Computed values

compound  space group  system  functional  remark  result
Zr₅P₂Se₄  C2/m  -  r²SCAN+SOC  -  near-Fermi-level density of states (DOS, window half-width ≈ 0.4 eV) 0.326 states/eV per atom
Ti₃Au₂In  P4/mmm  neutral In self-interstitial, 24-atom supercell  TASK  -  near-Fermi-level density of states (DOS, window half-width ≈ 0.4 eV) 0.573 states/eV per atom; spin polarisation in the vicinity of the Fermi level 16.04 %; largest local spin magnetic moment μ_spin 1.158 μB
Sr₂Ir₄ZnSn₃  P4̄m2  neutral Ir on the Sn site (4-fold site), 30-atom supercell  HSE06  -  near-Fermi-level density of states (DOS, window half-width ≈ 0.4 eV) 0.335 states/eV per atom
Nb₂MoVS₈  P6̄m2  substitutional Sb on the S site (site 1 of 4), Sb doping level: 3.12%  rVV10  -  near-Fermi-level density of states (DOS, window half-width ≈ 0.4 eV) 0.474 states/eV per atom; spin polarisation in the vicinity of the Fermi level -10.42 %; total magnetization of the cell 4.109 μB; largest local spin magnetic moment μ_spin 0.857 μB
Nb₄Pd₃PtGe₄  Pm  -  HSEsol  -  near-Fermi-level density of states (DOS, window half-width ≈ 0.4 eV) 0.409 states/eV per atom; ΔH_mix relative to NbPtGe (Pnma) and NbPdGe (Pnma) -3.742 meV atom⁻¹
Ba₅Al₅Sn  P6̄m2  -  WC  doubtful  near-Fermi-level density of states (DOS, window half-width ≈ 0.4 eV) 0.447 states/eV per atom
MgCu9Sn2  R-3m  Zn substituting for Cu (site 1 of 3), 11.1% Zn  vdW-DF-cx  -  near-Fermi-level density of states (DOS, window half-width ≈ 0.4 eV) 0.312 states/eV per atom
MnNi₅Sb  P4/mmm  -  PBEsol  -  near-Fermi-level density of states (DOS, window half-width ≈ 0.4 eV) 0.923 states/eV per atom; spin polarisation in the vicinity of the Fermi level 26.52 %; largest local spin magnetic moment μ_spin 3.140 μB
Ti₈CN₃  P4̄m2  substitutional S on the N site (site 1 of 2), 1 out of 6  r²SCAN  -  near-Fermi-level density of states (DOS, window half-width ≈ 0.4 eV) 0.507 states/eV per atom
Pd₆AlCd  P4/mmm  -  PBEsol  -  near-Fermi-level density of states (DOS, window half-width ≈ 0.4 eV) 0.832 states/eV per atom
Sc₃RuCo₂Ga₃  P31m  neutral Ru on the Ga site, 27-atom supercell  HISS  doubtful: the run may have ended in a false, metastable or unconverged electronic or spin state  near-Fermi-level density of states (DOS, window half-width ≈ 0.4 eV) 0.409 states/eV per atom; spin polarisation in the vicinity of the Fermi level -8.74 %; total magnetization of the cell 7.694 μB; largest local spin magnetic moment μ_spin 1.836 μB
1T-TiSe₂  -  substitutional Hf on the Ti site, Hf doping level: 11.1%  HSE06+D3(BJ)  -  near-Fermi-level density of states (DOS, window half-width ≈ 0.4 eV) 0.158 states/eV per atom